Computed values

formula & space group & theory & remark & ratio of bulk modulus to shear modulus & longitudinal elastic wave velocity (v$_l$) [km s⁻¹] & shear wave velocity [km s⁻¹] & mean sound speed [km s⁻¹] & Debye temperature θ$_D$ [K] & minimum lattice thermal conductivity [W/(m·K)] \\
\hline
ZnCoPdO$_4$ & Imma & r²SCAN+U & - & 3.04 & 6.20 & 2.96 & 3.33 & 447 & 1.4 \\
Zr2MoCo & P4/mmm & r²SCAN & metallic, and in good metals electrons carry most of the heat & 2.68 & 5.12 & 2.55 & 2.87 & 328 & 0.84 \\
Ba5As2OS & Cmc21 & r²SCAN+rVV10 & - & 2.09 & 3.30 & 1.78 & 1.99 & 186 & 0.38 \\
Ca$_3$PtSn$_5$ & P$\bar{6}$2m & r²SCAN & metallic, and in good metals electrons carry most of the heat & 4.89 & 3.29 & 1.32 & 1.49 & 150 & 0.37 \\
Ba$_4$Ni & Pm$\bar{3}$m & r²SCAN & metallic, and in good metals electrons carry most of the heat & 1.64 & 2.45 & 1.42 & 1.58 & 127 & 0.21 \\
Sr$_4$NTe$_2$ & I4/mmm & r²SCAN+rVV10 & metallic, and in good metals electrons carry most of the heat & 2.22 & 3.60 & 1.91 & 2.14 & 203 & 0.42 \\
La$_4$Pt$_3$Si & Pmm2 & r²SCAN & metallic, and in good metals electrons carry most of the heat & 4.18 & 3.39 & 1.44 & 1.63 & 165 & 0.40 \\
VP$_5$O$_{15}$ & P2$_1$/m & r²SCAN+rVV10 & - & 1.75 & 4.32 & 2.46 & 2.73 & 341 & 0.90 \\